DFT results

Task: estimate the DFT (r2SCAN) result for Pd2Cu4Au3 (C2/m).
Answer: elastic stiffness constant C46 -18.1 GPa

Q: What does DFT (r2SCAN) give for La1 O4 Pt2 (No. 88)?
A: The elastic stiffness constant C16 is 28.7 GPa.

Task: estimate the DFT (r2SCAN) result for Ga4 Nd1 Ni1 (No. 63).
Answer: elastic stiffness constant C44 42.4 GPa, elastic stiffness constant C55 68.7 GPa and elastic stiffness constant C66 51.0 GPa

Task: estimate the DFT (r2SCAN) result for B2 Nb1 W1 (No. 26).
Answer: elastic stiffness constant C11 573 GPa, elastic stiffness constant C12 182 GPa, elastic stiffness constant C13 204 GPa, elastic stiffness constant C22 530 GPa, elastic stiffness constant C23 207 GPa and elastic stiffness constant C33 539 GPa